compound	space group	case	method	remark	result
Ni3Ga	I4/mmm	-	DFT (r2SCAN)	doubtful: the average over energy may be far from the value at the Fermi level itself, and can even change the other way	density of states within about 0.2 eV of the Fermi level 1.319 states/eV per atom
BiSnGa	I4mm	-	SCAN	-	density of states within about 0.2 eV of the Fermi level 0.483 states/eV per atom; mean Fermi velocity 11.33 10⁵ m/s
In2AuMg3	P4/mmm	-	DFT (r2SCAN)	-	density of states within about 0.2 eV of the Fermi level 0.331 states/eV per atom
PuSi	Pnma	-	DFT (r2SCAN)	-	density of states within about 0.2 eV of the Fermi level 0.669 states/eV per atom; spin polarisation near the Fermi level 52.63 %; largest spin moment on one atom 5.364 μB
AgNb5	Cmmm	under uniaxial strain of +1.6% in the [001] direction	DFT (r2SCAN)	-	density of states within about 0.2 eV of the Fermi level 0.912 states/eV per atom; energy relative to the unstrained cell 2.112 meV/atom; uniaxial stress, positive in tension 2.260 GPa
Sn4CuAu2	C2/m	under an applied pressure of 1 GPa	DFT (PBEsol)	-	density of states within about 0.2 eV of the Fermi level 0.323 states/eV per atom
InCoRe	I4mm	-	hybrid DFT (HSE06)	-	density of states within about 0.2 eV of the Fermi level 0.402 states/eV per atom; spin polarisation near the Fermi level -16.15 %; largest spin moment on one atom 1.184 μB
Cr2B3	Cmcm	under uniaxial strain of +1% in the [010] direction	LAK	-	density of states within about 0.2 eV of the Fermi level 0.529 states/eV per atom
PbGeSi	P-3m1	on the lattice of SnGeSi	hybrid DFT (HSE06)	-	density of states within about 0.2 eV of the Fermi level 0.275 states/eV per atom
LaPtAu2	C2/c	+2.4% uniaxial strain along [100]	DFT (PBEsol)	-	density of states within about 0.2 eV of the Fermi level 0.434 states/eV per atom; energy relative to the unstrained cell 2.791 meV/atom; uniaxial stress, positive in tension 1.758 GPa
Au5CaSi2	Immm	-	DFT (LDA)	-	density of states within about 0.2 eV of the Fermi level 0.318 states/eV per atom
Ag2CaGeS4	I-42m	-	DFT (PBEsol)	-	density of states within about 0.2 eV of the Fermi level 0.015 states/eV per atom
Bi3Cd4Rb	P4/mmm	-	r²SCAN+D3(BJ)	doubtful	density of states within about 0.2 eV of the Fermi level 0.120 states/eV per atom
Mn2NbTe6	C2/m	keeping the NbTi2Te6 lattice	hybrid DFT (HSE06)	-	density of states within about 0.2 eV of the Fermi level 0.385 states/eV per atom; spin polarisation near the Fermi level 73.18 %; largest spin moment on one atom 4.050 μB
Rh4Cu3Ag2	Imm2	-	WC	-	density of states within about 0.2 eV of the Fermi level 1.246 states/eV per atom
Ca2MgPt4Ge3	P-4m2	-3% biaxial strain in the (110) plane, other dimensions held	hybrid DFT (HSE06)	-	density of states within about 0.2 eV of the Fermi level 0.398 states/eV per atom
Nb2ZrHfN4	P3m1	keeping the HfZrRu2N4 lattice	rev-vdW-DF2	-	density of states within about 0.2 eV of the Fermi level 0.430 states/eV per atom
Ir3Ti5	Im-3m	-	DFT (r2SCAN)	-	density of states within about 0.2 eV of the Fermi level 0.922 states/eV per atom; shear modulus (Hill average) 59.43 GPa; Young's modulus (Hill average) 162.9 GPa; elastic constant C11 259.4 GPa; elastic constant C12 185.1 GPa; elastic constant C44 81.42 GPa
TlMg5Ag4	P4/mmm	(001) plane strained biaxially by +4.5%, remaining dimensions unchanged	DFT (PBEsol)	-	density of states within about 0.2 eV of the Fermi level 0.317 states/eV per atom; mean in-plane stress, positive in tension 4.734 GPa
Ga2TaZr3	P-3m1	keeping the Zr3TaSn2 lattice	TPSS	-	density of states within about 0.2 eV of the Fermi level 0.924 states/eV per atom
V3B2	P4/mbm	-1.6% biaxial strain parallel to (001)	DFT (PBEsol)	-	density of states within about 0.2 eV of the Fermi level 0.342 states/eV per atom; energy relative to the unstrained cell 9.647 meV/atom; mean in-plane stress, positive in tension -10.17 GPa
AuAg4CuSn4	Pm	+1% biaxial strain in the (001) plane	DFT (r2SCAN)	doubtful	density of states within about 0.2 eV of the Fermi level 0.295 states/eV per atom
Cu5NiIr2	C2/m	-	DFT (PBEsol)	-	density of states within about 0.2 eV of the Fermi level 0.771 states/eV per atom
TiNbO4	I-4m2	-	DFT (PBEsol)	-	density of states within about 0.2 eV of the Fermi level 0.633 states/eV per atom; spin polarisation near the Fermi level 51.89 %; largest spin moment on one atom 0.391 μB